formula	symmetry	system	functional	remark	specific surface energy [J/m2]
rutile ZnF2	-	(001)-oriented surface, 7.8 Å film	SevenNet-0 (machine-learned potential)	-	0.7
In2AlSb3	I-4m2, No. 119	(100)-oriented surface, 4.5 Å film	PET-OMat-S (machine-learned potential)	-	0.3
TiTa2Si6	C222	(001) surface, 19.7 Å film	vdW-DF2	doubtful: it includes the strain energy of another functional's geometry	1.9
Mg2ZnO3	P-3m1, No. 164	(11-20)-oriented surface, 4.5 Å film	r2SCAN	-	2.3
CSi3	P3m1, No. 156	(11-20)-oriented surface, 10.1 Å film	PBE	doubtful: it includes the strain energy of another functional's geometry	0.5
CuPt-ordered InGaSb2	R3m	(11-20) surface, 6.7 Å film	PBE+D4	doubtful: it includes the strain energy of another functional's geometry	0.6
HfTiO4	C2/m, No. 12	(001)-oriented surface, 6.5 Å film	PBEsol	-	0.6
Ga3Sc2AlN6	P31m	(10-10) surface, 4.9 Å film	PBE	doubtful: it includes the strain energy of another functional's geometry	1.5
MnZnTe2	P-3m1	(10-10) surface, 3.6 Å film	PBE	-	0.3
IrNiGe2	Pmn21	(100) surface, 3.6 Å film	PBE	-	1.1
CoNiSi4	R-3m	(11-20) surface, 7.6 Å film	PBEsol	doubtful: it includes the strain energy of another functional's geometry	1.8
WMo2	Fmmm, No. 69	(001)-oriented surface, 6.7 Å film	PBEsol	-	3.2
HfWO4	P21/c, No. 14	(001)-oriented surface, 7.7 Å film	LDA	-	1.5
IrO2	Pa-3	(001) surface, 7.3 Å film	revPBE	doubtful: it includes the strain energy of another functional's geometry	1.5
Zn5S3Te2	C2, No. 5	(100)-oriented surface, 4.5 Å film	r2SCAN	doubtful: it includes the strain energy of another functional's geometry	0.6
Tl2PbSnTe4	C2/m	(100) surface, 22.2 Å film	LDA	doubtful: it includes the strain energy of another functional's geometry	0.4